First-principles data

We ran HSE06 on interstitial Li in hexagonal La2O3 (P-3m1) (remark: this charge state isn't settled) and found that its nearest-neighbor Li-O distance (charge state -1) is 2.27 angstrom.

We ran r2SCAN with semicore states on an O atom (bonded to 2 In and 1 Ga at 1.85 to 2.14 Å) in amorphous In-Ga-Zn-O (In:Ga:Zn = 4:1:1) (quenched structure 2, no defects) (remark: such values missed their lab check; a learned potential made the glass) and found that its ¹⁷O C_Q is 4.86 MHz.

We ran HSE06 ΔSCF on r2SCAN+rVV10 geometries on a surface Al atom (bonded to 4 O, and to O of the adsorbate; 2.4 Å below the adsorbate-free surface's top heavy atom) beside reacted CO2 (turned into CHO3 (with OH from the slab, on Al)) on OH-terminated amorphous Al2O3 (7.2 OH nm⁻²) (surface concentration Γ = 0.90 nm⁻²) (remark: one small patch, and a learned potential made the glass; the surface is metastable, as it has a lower form; other products may be lower) and found that its Al 2p3/2 core-level shift with respect to the substrate line is 1.12 eV.

When the reaction SiH3Cl(g) → SiH3* + Cl* (dissociative adsorption; SiH3 goes to the Ge atom and Cl to the Si atom) at the two atoms of one dimer (bare Si and bare Ge) on 2×1-reconstructed Si(001), otherwise H-terminated (2.36 nm² simulation cell) is calculated with ωB97M-V//r2SCAN+rVV10 with a CCSD(T) cluster correction (remark: not checked against measurements), the pre-reaction adsorption energy, negative when bound is -0.46 eV and the reaction energy from separated reactants to product is -2.25 eV.

When gaseous GeF2(NH2)⁻ (singlet, anion of: amidodifluorogermanium) is calculated with ωB97X-D3(BJ), the net Hirshfeld charge on the Ge atom is 0.04 e, the lowest Hirshfeld partial charge on any F atom is -0.38 e, the most positive fluorine Hirshfeld atomic charge is -0.36 e and the q_Hirshfeld(NH2 ligand) is -0.30 e.

We ran r2SCAN on r2SCAN+rVV10 geometries on a C atom (bonded to 3 H and C; one of 12 alike) of gaseous tris(N,N'-diisopropylformamidinato)yttrium (Y(iPr-fmd)3) (isolated molecule) and found that its ground-state QTAIM charge of C is 0.00 e and its Bader charge of C with the core hole (hole charge included) is -1.07 e.

When a complex of Ti on the Si site and the H interstitial (Ti_Si–H_i) in beta-trisilicon tetranitride (charge -2, spin 1/2, about Cs symmetry, nucleus: Si with 4 N at 1.63 to 1.76 Å, 3.02 Å from the atom with the most spin, mean of 2 alike) is calculated with HSE06, the integrated spin magnetization in the atom's Voronoi volume is 0.008 electrons, the p-orbital spin population in the atom's PAW sphere is 0.002 electrons and the Nd↑ − Nd↓ in the atom's PAW sphere is 0.002 electrons.

We ran HSE06 on r2SCAN geometries on an O atom (bonded to 1 Ga and 3 Zn; 3.41 Å from the defect) at an O vacancy holding two H (charge +2; as one H on metal and a hydroxyl; the missing O was bonded to 1 Ga and 2 Zn; nearest metals Ga at 1.8 Å, Zn at 1.9 Å, Zn at 2.9 Å, Ga at 3.3 Å and Zn at 3.4 Å) in amorphous In-Ga-Zn oxide (In:Ga:Zn = 1:1:4) (remark: such values missed their lab check; a learned potential made the glass) and found that its ¹⁷O C_Q is 3.58 MHz.